Computed values

When the fourth transition state in the aqueous cleavage of the Si-N bond of Si(NH2)(OH)2-N(SiH3)2 (a cluster model of silicon nitride) by HO2⁻ (keeping its O-O bond) (3 further explicit waters, etchant at 1 mol/L, associative path; at this point: H transfer) is calculated with ωB97M-V/SMD//B3LYP-D4, the Wiberg bond index of the Si–N bond to the leaving group is 0.41, the intrinsic atomic orbital partial charge on the central silicon atom is 1.76 e and the intrinsic atomic orbital (IAO) charge of the departing nitrogen is -1.17 e.
We ran ωB97M-V/SMD//B3LYP-D4 on the fourth transition state in the aqueous cleavage of the Si-N bond of Si(NH2)2F-N(SiH3)2 (a cluster model of silicon nitride) by H3PO4 with H3O⁺ (3 further explicit waters, etchant at 1 mol/L, its parts already together, associative path; at this point: H transfer) and found that its Wiberg bond index of the Si–N bond to the leaving group is 0.63, its intrinsic atomic orbital partial charge on the central silicon atom is 1.79 e and its intrinsic atomic orbital (IAO) charge of the departing nitrogen is -1.32 e.
We ran ωB97M-V/SMD//B3LYP-D4 on the second intermediate in the aqueous cleavage of the Si-N bond of Si(NHSiH3)2(OH)-NHSiH3 (a cluster model of silicon nitride) by HF with HCl (3 further explicit waters, etchant at 1 mol/L, its parts already together, associative path; at this point: adduct) and found that its Wiberg bond index of the Si–N bond to the leaving group is 0.42.
When the third transition state in the aqueous cleavage of the Si-N bond of Si(OSiH3)(NH2)2-NHSiH3 (a cluster model of silicon oxynitride) by two HF (3 further explicit waters, etchant at 1 mol/L, its parts already together, associative path; at this point: Si-O forms) is calculated with ωB97M-V/SMD//B3LYP-D4, the Wiberg bond index of the Si–N bond to the leaving group is 0.77, the intrinsic atomic orbital partial charge on the central silicon atom is 1.86 e, the intrinsic atomic orbital (IAO) charge of the departing nitrogen is -1.20 e and the Wiberg index of the developing Si···O bond is 0.04.
When TS3 of the aqueous Si(NHSiH3)(OH)2-NHSiH3 + H2O reaction assisted by NH3 (Si–N cleavage, cluster model of SiN_x) (3 further explicit waters, etchant at 1 mol/L, associative path; at this point: Si-N breaks) is calculated with ωB97M-V/SMD//B3LYP-D4, the Wiberg bond index of the Si–N bond to the leaving group is 0.22, the intrinsic atomic orbital partial charge on the central silicon atom is 1.82 e and the intrinsic atomic orbital (IAO) charge of the departing nitrogen is -0.97 e.